| formula | space group | case | functional | remark | result |
|---|---|---|---|---|---|
| hexagonal MoP | P-6m2, No. 187 | free-standing 0.84 nm thick (10-10) film, asymmetric slab of 6 atomic layers, ordered Cl adlayer of 9.7 atoms/nm² on the P-terminated top surface, T = 300 K, transport along [0001] | RPBE on rescaled r²SCAN geometries | not checked against measurements; the adsorbed atoms are so close that they probably repel and overlap | Sharvin conductance per width G_Sh/W at a Fermi-level offset of -0.2 eV 7.21 G₀/nm; Sharvin conductance per width G_Sh/W at a Fermi-level offset of -0.1 eV 8.05 G₀/nm; Sharvin conductance per width G_Sh/W at a Fermi-level offset of +0.1 eV 7.00 G₀/nm; Sharvin conductance per width G_Sh/W at a Fermi-level offset of +0.2 eV 5.79 G₀/nm |
| CoSi | P213 | - | PBEsol on rescaled r²SCAN geometries | not checked against measurements | bulk ballistic conductance per unit area along [1-10] at 300 K 0.0761 ×10¹⁵ S/m² |
| wurtzite GaN | P63mc, No. 186 | La-for-Ga substitution, defect charge q = 0, n_def = 1 × 10^20 cm^-3, orientation-averaged | HSE06 (partly with r²SCAN force constants) + T-matrix and Boltzmann transport | the same calculation in r2SCAN missed its lab check; from a small supercell, whose images affect the defect strongly | phonon thermal conductivity degradation (T = 300 K) 61 %; excess thermal resistivity at 300 K 6.6 m K/kW |
| one titanium atom on a suspended hexagonal BN single layer with one nitrogen monovacancy | - | at its adsorption site for approach from above, sheet supercell of 71 atoms | r²SCAN+rVV10 | - | HOMO energy relative to the vacuum level on the atom's side -3.70 eV; lowest unoccupied level relative to vacuum on the atom side -2.68 eV |
| sixth intermediate in the aqueous cleavage of the Si-N bond of Si(NHSiH3)2F-NHSiH3 (a cluster model of silicon nitride) by water (helped by H2SO4) | - | 3 further explicit waters, etchant at 1 mol/L, its parts already together, associative path; at this point: adduct | B3LYP-D4/C-PCM | - | silicon–nitrogen separation along the bond to the leaving group 1.708 Å; Si-O bond length (entering group) 1.680 Å; angle θ between the newly formed bond and the bond to the leaving group (LG) 127 deg |
| wurtzite ZnO alloyed with Mg at 66.7% of the cation sites | - | (0001)-oriented film at 0% biaxial strain, single Mg32Zn16O48 special quasirandom structure | PBEsol | not checked against measurements | unit-cell dimension a 3.267 Å; unit-cell edge c 5.124 Å |
| hydroxylated α-Al2O3(0001) surface with 15.3 bridging OH groups per nm² | - | band of the antisymmetric deformation of CH3 bonded to Si (mixed with the antisymmetric deformation of CH3 bonded to N; 4 modes per cell) at the reacting site after the step O-H* + SiMe2(NMe2)2 → O-SiMe2(NMe2)* + HNMe2, lateral cell size 1.4 nm² | rev-vdW-DF2 | not checked against measurements; the product may have lower forms | I_IR per cell (E ⊥ surface) 0.1 km/mol |
| splitting of adsorbed OH into hydrogen and oxygen adatoms on the aluminum-terminated (110) face of gamma-phase TiAl | - | - | r²SCAN+rVV10//rev-vdW-DF2 | the same calculation in rev-vdW-DF2 missed its lab check; the slab's lower magnetic state isn't used | activation energy from the adsorbed reactant 0.57 eV |
| ZnEt2/Co(0001) adsorption system with no coadsorbates | - | coverage 0.68 per nm², reacted: split into ZnC2H5 (on Co) and C2H5 (on Co), 1 Zn-C bond opened | r²SCAN+rVV10 | this method missed its lab check; other products may be lower | E_ads for reactive adsorption from the gas phase (negative if exothermic) -2.32 eV |
| hydrogen-occupied oxygen vacancy (one H) in amorphous Ga2O3 | - | Ga-bound H in charge state -1, bond length 1.59 Å, min. H···O separation 2.40 Å | r2SCAN | a learned potential made the glass; this method's wavenumbers just missed their lab check | harmonic ν_max of H 1764 cm⁻¹; Bader charge on H -0.45 e |
| the gas-phase ligand exchange Cu(acac)2 + Zn(C2H5)2 → Cu(C2H5)(acac) + Zn(C2H5)(acac) | - | acac: acetylacetonate | PBE0-D3(BJ)//ωB97X-D3(BJ) | not checked against measurements | enthalpy of reaction at 298 K 13.2 kJ/mol |
| cyclo[CH(CH(CH3)2)CH2CH2CH(CH3)CH2CH2] adsorbed on Ru(10-11) | - | - | detailed balance with unit sticking on rev-vdW-DF2 | this method missed its lab check on binding energies | log10(k_des/s⁻¹) at 200 °C 3.3; log10(k_des/s⁻¹) at 300 °C 5.7; log10(k_des/s⁻¹) at 400 °C 7.4 |
| pristine Cu(111) | - | reaction HfI4 → HfI3* + I*, lateral cell area: 0.88 nm² | optB88-vdW//r²SCAN+rVV10 | r2SCAN+rVV10 missed its lab check on barriers | reaction barrier from the adsorbed state 0.14 eV; transition-state energy relative to the separated reactants -1.96 eV |
| clean Ge(001)-(2×1) apart from the reaction site | - | reaction Cl* + H* → HCl(g) (recombinative desorption) at the two atoms of one dimer (Ge-Cl and Ge-H), 2.56 nm² slab cell | transition-state theory on RPBE//r²SCAN+rVV10 | r2SCAN+rVV10 missed its lab check on barriers; the products lie above the transition state | base-10 logarithm of the barrier-crossing rate constant in s⁻¹ at 300 °C 1.1; base-10 logarithm of the barrier-crossing rate constant in s⁻¹ at 400 °C 2.9; base-10 logarithm of the barrier-crossing rate constant in s⁻¹ at 500 °C 4.2 |
| the gas-phase reaction AlCl2(NHEt) → AlHCl2 + HN=CHMe | - | - | transition-state theory on PBE0-D3(BJ) | not checked against measurements; the saddle lies below the separated products | log10 of the HPL rate constant k∞ in s⁻¹ at 200 °C -2.6; log10 of the HPL rate constant k∞ in s⁻¹ at 300 °C 0.1; log10 of the HPL rate constant k∞ in s⁻¹ at 400 °C 2.1 |
| O3 on clean α-MoO3(010) | - | molecular adsorption, coverage 0.77 nm⁻² | HSE06-D3//r²SCAN+rVV10 | - | adsorbate binding energy E_b (more negative = stronger binding) -0.13 eV |
| SrTiO3 (perovskite, 8 f.u. cell, 1 Cd in place of Sr) | - | zero-stress P-4m2 structure, a_pc ≤ b_pc ≤ c_pc, single domain, fixed strain, T = 0 K | LDA | the same calculation in r2SCAN+rVV10 missed its lab check; functionals disagree on whether it's polar; omits the quantum motion that keeps real SrTiO3 non-polar | lowest principal value of the static dielectric constant κ 327; intermediate principal value of the static permittivity tensor 1040; highest principal value of the static permittivity tensor 1040 |
| gas-phase dissociation InCl3(NHMe2)⁻ → InCl2(NHMe2) + Cl⁻ | - | - | ωB97M-V//ωB97X-D3(BJ) | not checked against measurements | energy of dissociation at 0 K 1.89 eV |
| B–Sb pair (neutral atoms, isolated) | - | unrestricted formalism, lowest electronic state obtained | scalar-relativistic r²SCAN | - | ⟨S²⟩ value at R = 0.9 Å 0.00; ⟨S²⟩ value at R = 1 Å 0.00; ⟨S²⟩ value at R = 1.1 Å 0.00; ⟨S²⟩ value at R = 1.2 Å 0.00; ⟨S²⟩ value at R = 1.3 Å 0.00; ⟨S²⟩ value at R = 1.4 Å 0.00 |
| gaseous Ta(NMe2)4 | - | name: tetrakis(dimethylamido)tantalum | ωB97M-V//ωB97X-D3(BJ) | - | positive-ion energy change on relaxing from the neutral's geometry -0.78 eV |
| gas-phase reaction Ti(OiPr)4 → TiH(OiPr)3 + Me2CO | - | - | ωB97M-V//PBE0-D3(BJ) | not checked against measurements | reaction enthalpy at 298 K 193.9 kJ/mol; free energy change ΔG for the reaction at 298 K, 1 bar 133 kJ/mol; free energy change ΔG for the reaction at 500 K, 1 bar 90 kJ/mol; free energy change ΔG for the reaction at 700 K, 1 bar 48 kJ/mol |
| single Cl-for-O substitution in an amorphous oxide with cation composition In:Ga:Zn = 3:2:1 | - | first coordination shell of the O site before defect formation: Ga 1.88 Å, Zn 1.98 Å, In 2.36 Å, In 2.58 Å | DD-PBE0 | a learned potential made the glass; not checked against measurements; one site in one model; includes a lasting rearrangement of the glass | (−/+) CTL below the CBM -0.46 eV |
| Si(001)-(2×1):H | - | reaction SiH3CH3(g) + H* → SiH2CH3* + H2(g) (exchange with a surface group; the two bonds swap partners) at a surface Si atom, periodic cell with a 2.36 nm² cross section | r²SCAN+rVV10 | - | Δμ_⊥ per cell (TS minus unreacted surface, positive toward vacuum) 0.11 e Å; outward dipole moment change Δμ per cell after the reaction step, relative to the surface before it, excluding any gas-phase product 0.09 e Å |
| wurtzite ZnO with Mg on 75% of the cation sites | - | stress-free, one quasi-random Mg36Zn12O48 cell | PBEsol | not checked against measurements | longitudinal wave velocity along the c axis at constant electric displacement 7.28 km/s |
| benzaldehyde adsorbed on TiN(111), with a full layer of O in the places of the next N | - | molecular adsorption, coverage 1.08 nm⁻² | r²SCAN+rVV10 | an idealized termination; a bond of the surface opens | surface preparation energy (distortion to the adsorption geometry) 1.55 eV; adsorbate deformation energy 0.33 eV; interaction energy of the deformed adsorbate and surface -2.90 eV; non-local van der Waals contribution to the adsorption energy -0.40 eV |
| cubic TaC | Fm-3m, No. 225 | N trapped at a vacancy of C, N coordinated by 6 Ta | r2SCAN | not checked against measurements | interstitial N–vacancy binding energy without zero-point correction (positive = attractive) 5.23 eV; E_bind(N_i–vacancy) incl. ZPE (attraction positive) 5.29 eV |
| hexagonal Zr3Cu4Si2 | P-62m, No. 189 | r2SCAN-relaxed structure | r²SCAN + SOC + Boltzmann transport with a constant mean free path | the same calculation in r2SCAN missed its lab check | 1/(e·abs(mean R_H)) at 295 K 0.917 ×10²² cm⁻³; Hall-effect mobility at 295 K per nm of carrier mean free path 2.18 cm² V⁻¹ s⁻¹ |
| second intermediate in the aqueous cleavage of the Si-N bond of Si(NH2)2(OH)-NHSiH3 (a cluster model of silicon nitride) by HF with H3O⁺ | - | 3 further explicit waters, etchant at 1 mol/L, its parts already together, associative path; at this point: adduct | ωB97M-V/SMD//B3LYP-D4 | - | Wiberg bond order (WBO) of the silicon–nitrogen bond to the leaving group 0.80; IAO charge on the central Si atom 1.84 e; net atomic charge of the leaving N from IAO population analysis -1.19 e; Wiberg bond index of the newly formed Si–F bond 0.58 |
| the fourth transition state in the aqueous cleavage of the Si-O bond of SiF2-O in the ring SiF2O(SiH2O)3 (a cluster model of SiO2) by HF2⁻ | - | 3 further explicit waters, etchant at 1 mol/L, associative path; at this point: Si-O breaks | ωB97M-V/SMD//B3LYP-D4 | - | Wiberg bond order (WBO) of the silicon–oxygen bond to the leaving group 0.04; IAO charge on the central Si atom 2.03 e; net atomic charge of the leaving O from IAO population analysis -0.91 e |
| initially bare InP(110), after adsorbing 16.3 H per nm² | - | removal of one surface atom as InH(g), 1.47 nm² cell | r²SCAN+rVV10 | not checked against measurements; a rebuilt layer, which a real surface needn't reach; an upper bound | E_removal (easiest site found, any ligands from the surface) 2.76 eV |
| monoclinic HfZrO4 | Pc, No. 7 | defect pair of a C-for-O substitution and H in an interstitial position, polar orthorhombic phase, Hf and Zr in alternate (001) planes, charge -1, on the O site with 2 Hf at 2.12 to 2.24 Å and 2 Zr at 2.15 to 2.26 Å, atom: C with 1 H at 1.10 Å, 2 Hf at 2.18 to 2.20 Å, 2 Zr at 2.20 to 2.22 Å and 6 O at 2.62 to 2.82 Å, part of the defect | r²SCAN ΔSCF | such values missed their lab check | C 1s XPS chemical shift vs. C on the O site (q = -2) 1.11 eV; initial-state term of ΔE_B(C 1s) (reference: C on the O site, defect charge -2) 0.85 eV; final-state relaxation contribution to the C 1s BE shift (reference: C on the O sublattice at charge -2) 0.26 eV |
| 2nd TS for In-O cleavage with HF2⁻(aq) as the etching species and the In(OH)2(H2O)-OIn(OH)2(H2O) cluster standing in for In2O3 | - | 3 further explicit waters, etchant at 1 mol/L, a path on which the metal first binds the new group; at this point: In-F forms | B3LYP-D4/C-PCM | - | indium–oxygen separation along the bond to the leaving group 2.149 Å; modulus of the imaginary frequency ω_i 91 cm⁻¹; length of the forming In–F bond 2.876 Å; forming bond–leaving group bond angle 61 deg |